Computed values

MgSnAsP (No. 24), C substituting for P, optimal growth conditions for forming the defect; r2SCAN+rVV10 with HSE06 band edges; defect formation energy at mid-gap 2.72 eV
CuGe2As3 (Cc), (110) surface, ending in half a plane of As over Cu; DFT (r2SCAN); WF 5.16 eV